Computed values

formula; symmetry; case; functional; result
orthorhombic PdSi2P3; Imm2, no. 44; -; r2SCAN; "lattice parameter a 3.548 Å; b lattice parameter 11.32 Å; unit cell dimension c 5.485 Å"
Na2Pb2S3; P-1; In substituting for Pb, 1 in 10; r2SCAN; "lattice parameter a 4.289 Å; b lattice parameter 7.075 Å; unit cell dimension c 7.310 Å; mean distance between the dopant and its 5 nearest neighbours 2.829 Å; atomic volume change ΔΩ/Ω_0 -0.850 %"
monoclinic MoV9; C2/m, no. 12; -; r2SCAN; "lattice parameter a 12.38 Å; b lattice parameter 4.263 Å; unit cell dimension c 5.169 Å; mass per unit volume 6.812 g cm⁻³; average nearest-neighbor distance ⟨d_NN⟩ 2.549 Å; β angle of the conventional unit cell 97.74 degrees"
Ruddlesden–Popper Ti2Sr3O7; I4/mmm, no. 139; Mo_Sr center (12-fold site), x_Mo = 8.33%; HSE06; "lattice parameter a 3.874 Å; unit cell dimension c 20.34 Å; mean distance between the dopant and its 12 nearest neighbours 2.719 Å; atomic volume change ΔΩ/Ω_0 -0.674 %"